Crystal	Symmetry	Functional	Theoretical Eg [eV]
Sc2CuKS4	#63	HSEsol	1.62
MnCuCs2Cl6	#12	r2SCAN+U+rVV10	0.58
Na2PS3	#12	HSE06	3.86
LaLiSe2	#166	HSE06	2.47